First-principles data

According to r2SCAN, the (010) surface of VNb2TaO8 in Imm2 (3.4 Å film) (remark: not the ground state) has an electron affinity of 5.07 eV.